Computed values

Calculations on a tetragonal MnCo3Ga4(110) slab (P4/mmm, tetragonal) (3.9 Å slab) with PBEsol+SOC yield an E_vac − E_F of 4.67 eV.

With r²SCAN, we obtain for the (0001) surface of Mg4Rh2Ag3 (P-3m1) (8.4 Å film) an E_vac − E_F of 4.12 eV.

With DFT-LDA, we obtain for a trigonal PdNiIn3(10-10) slab (P-3m1, trigonal) (3.8 Å slab) an E_vac − E_F of 4.22 eV.

Calculations on the (001) surface of Ir2Rh (Immm) (12.1 Å film) with DFT-LDA yield an E_vac − E_F of 4.87 eV.